{"formula": "HfN", "sg": "Fm-3m", "case": "dissolved Na, rich limits set by the pure elements or spontaneous vacancies, ignoring other compounds", "xc": "optB86b-vdW on r2SCAN geometries", "remark": "the same calculation in r2SCAN missed its lab check", "equilibrium activation energy of diffusion by Hf vacancies, from its most stable site (Hf-rich) [eV]": 5.83, "equilibrium activation energy of diffusion by Hf vacancies, from its most stable site (N-rich) [eV]": 4.18}